PBEsol on rescaled RPBE geometries predicts that H interstitial migration in Ni (No. 225) (ferromagnetic) (remark: the same calculation in RPBE missed its lab check on activation energies) has a migration barrier for diffusion in three dimensions (without zero-point energy) of 0.47 eV and a migration barrier for diffusion in three dimensions (with zero-point energy from RPBE) of 0.52 eV. PBEsol on rescaled r²SCAN geometries gives B interstitial migration in Cu (No. 225) (remark: the same calculation in r2SCAN missed its lab check on diffusivities) a migration barrier for diffusion in three dimensions (without zero-point energy) of 0.97 eV and a migration barrier for diffusion in three dimensions (with zero-point energy from r2SCAN) of 0.93 eV.